Computed values

r2SCAN gives WHf3N6 [No. 73] a crystallographic density Dx of 10.92 g/cm³, an E_hull (compound itself excluded from the hull) of 25 meV atom⁻¹ and an atomisation energy per atom of 7.03 eV/atom.
r2SCAN gives W2Mo2CH2 [Pbam] a theoretical Eg of 0.00 eV.
r²SCAN+U+rVV10 predicts that SnHfCoO6 [No. 18] has a ΔEf of -2.21 eV/atom.
r2SCAN gives ZnFe3N4 [P-43m] a modulus of rigidity of 52 GPa and an E of 142 GPa.
HSE06 gives trizinc tellurate [No. 15] a theoretical minimum direct energy gap of 3.32 eV.
r2SCAN gives Ni3B2 [P4/mbm] a ΔEf of -0.20 eV/atom.
r²SCANh gives Ga2SrO3S [No. 148] a theoretical Eg of 4.26 eV.
r2SCAN predicts that RuTlO4 [No. 2] has a crystallographic density Dx of 8.32 g/cm³, an E_hull (compound itself excluded from the hull) of 11 meV atom⁻¹, an atomisation energy per atom of 4.24 eV/atom and a total DOS at the Fermi energy of 0.05 per eV per atom.
r²SCAN+rVV10 gives ZrCa2S4 [No. 65] a modulus of rigidity of 34 GPa and an E of 83 GPa.
derived from the RPA on formation and cohesion (on r²SCAN's orbitals) predicts that SnTeS4 [No. 10] has a RPA formation energy per S atom of -0.27 eV.
r2SCAN gives an IrFe3O6(100) slab [No. 206] a surface energy of 1.83 J/m2.
r2SCAN gives IrZnCa2O6 [No. 14] a crystallographic density Dx of 6.24 g/cm³, an E_hull (compound itself excluded from the hull) of -13 meV atom⁻¹ and an atomisation energy per atom of 5.00 eV/atom.
r²SCAN+rVV10 predicts that Y3S5 [No. 11] has a crystallographic density Dx of 3.94 g/cm³, an E_hull (compound itself excluded from the hull) of 9 meV atom⁻¹ and an atomisation energy per atom of 5.82 eV/atom.
r²SCAN+rVV10 predicts that FeTlTe2 [No. 15] has a cell volume per atom of 31.8 Å^3/atom.
r2SCAN predicts that Pd2Mn2B [No. 123] has a B0 of 125 GPa.
r2SCAN predicts that Hf4Zr3N [C2] has a crystallographic density Dx of 10.31 g/cm³, an E_hull (compound itself excluded from the hull) of 19 meV atom⁻¹, an atomisation energy per atom of 6.44 eV/atom and a total DOS at the Fermi energy of 0.57 per eV per atom.
r²SCAN+rVV10 predicts that ScSbSe2 [P21/m] has a cell volume per atom of 27.5 Å^3/atom.
HSE06 predicts that Ga2Ta5P [No. 140] has a theoretical Eg of 0.00 eV.
r²SCAN+rVV10 gives CrBi2S4 [No. 12] a cell volume per atom of 21.4 Å^3/atom.
r2SCAN predicts that RuCu2O3 [No. 1] has a ΔEf of -0.79 eV/atom.
r²SCAN+rVV10 gives ScPd2Bi [Fm-3m] a crystallographic density Dx of 10.45 g/cm³, an atomisation energy per atom of 4.61 eV/atom and a total DOS at the Fermi energy of 0.315 per eV per atom.
r2SCAN gives an Ir3Fe(11-20) slab [No. 194] an electron work function of 4.92 eV.
r²SCAN+rVV10 gives HfSbPS6 [No. 14] a cell volume per atom of 24.2 Å^3/atom.
r2SCAN gives Au3YO3 [No. 214] a magnetic moment per atom of 0.00 Bohr magnetons per atom.